With optB88-vdW//rev-vdW-DF2, we obtain for acac(ads) + HCOOH(ads) → Hacac(ads) + HCOO(ads) on Cu(111) (Hacac: acetylacetone (enol), acac: acetylacetonate) (remark: the same calculation in rev-vdW-DF2 missed its lab check; no saddle, as the path falls straight to the products) an energy of the proposed path's top above the separately adsorbed reactants of 0.04 eV.
With r2SCAN+rVV10//rev-vdW-DF2, we obtain for the Rh(211) surface reaction step RhCl(PF₃)₂(s) + BH₂(s) → Rh(PF₃)₂(s) + BH₂Cl(s), with (s) denoting an adsorbed surface species (remark: the same calculation in rev-vdW-DF2 missed its lab check; a bond is so stretched that an adsorbate may be little more than its pieces; the barrier may be far too high, as the path may not begin at the reactant's lowest pose; the path may not begin at the reactant's pose; no saddle, as the path falls straight to the products; the slab's lower magnetic state isn't used) an energy of the proposed path's top above the separately adsorbed reactants of 0.86 eV.